First-principles data

At the DFT (r2SCAN) level, Zn2NiTi3 in P4mm, No. 99 shows an RMS Fermi velocity vF,rms of 2.30 10⁵ m/s, a plasma frequency ωp along a of 2.67 eV, a plasma frequency for light polarized along b of 2.67 eV and an unscreened plasma frequency along c of 1.08 eV.
At the r2SCANh level, CuZn3InS5 in C2221 shows a calculated bandgap energy of 2.06 eV.
According to DFT (r2SCAN), GaLuO3 in P6_3cm, No. 185 has a mass density of 8.23 g/cc, an energy relative to competing phases of 12 meV per atom and a cohesive energy (E_coh) of 6.13 eV atom⁻¹. When GaLuO3 (phase not stated) is measured, the density is 8.8 g/cm³.
According to PBEsol, from the optical spectrum, Tb2GeSi in Amm2 (wavelength: 633, thickness: 10) has a Drude plasma frequency of 3.70 eV.